Computed values

Measurements on SiO2 (amorphous) find an ionisation energy of 9.4 eV. Calculations on the (100) surface of α-cristobalite SiO2 in P41212 (7.6 Å film) with MS2 yield a VBM depth below vacuum of 8.1 eV. With r²SCAN, we obtain for the (11-20) surface of α-AgGaO2 in R-3m (7.5 Å film) a VBM depth below vacuum of 5.3 eV.